Calculations on IrP in P21/c (no spin) with r2SCAN yield a theoretical density of 12.72 g/cc, an atomisation energy per atom of 5.72 eV per atom and an electronic DOS g(E$_{F}$) of 0.33 per eV per atom. Calculations on Li5NbO5 in C2/m with r2SCAN+rVV10 yield a theoretical density of 3.27 g/cc, a formation energy ΔE$_{cp}$ relative to the most competing phases of 13 meV/atom and an atomisation energy per atom of 5.13 eV per atom. With r2SCAN, we obtain for Ca$_{2}$PdH$_{5}$ in I4mm a theoretical density of 3.58 g/cc, an atomisation energy per atom of 3.06 eV per atom and an electronic DOS g(E$_{F}$) of 0.089 per eV per atom. Calculations on Bi2NiTiO6 in R3 with r2SCAN+U yield a theoretical density of 8.26 g/cc and a formation energy ΔE$_{cp}$ relative to the most competing phases of 27 meV/atom.